## hexagonal La2O3, interstitial oxygen, net spin 0 μB at charge +2 and 1 μB at charge +1, in a metastable form at charge +1
DFT (r2SCAN) results
remark: one charge is never the lowest (negative U); this method missed its lab check
charge-state transition level (2+/+) referenced to the VBM: 0.08 eV
charge-state transition level (2+/+) under the CBM: 4.14 eV

## Pb2ZrTiO6 (R3m), rhenium replacing zirconium
hybrid DFT (HSE06) results
remark: spin-orbit coupling matters here, and is left out; less sure for a partly filled d or f shell; a charge may not be stable; the host's gap is unsure
charge-state transition level (2+/+) referenced to the VBM: 2.18 eV
charge-state transition level (2+/+) under the CBM: 1.74 eV
charge-state transition level (+/0) referenced to the VBM: 2.18 eV
charge-state transition level (+/0) under the CBM: 1.74 eV
charge-state transition level (0/-) referenced to the VBM: 3.31 eV
charge-state transition level (0/-) under the CBM: 0.61 eV